Computed values

[PBE] In2Ga5AlN8 in Cm, +3% biaxial strain in the (100) plane: calculated minimum direct band gap = 0.926 eV
[LDA] zinc-blende lithium fluoride in F-43m, cubic: calculated minimum direct band gap = 7.635 eV [experiment: LiF (Fm-3m): band gap 13.6 eV (direct)]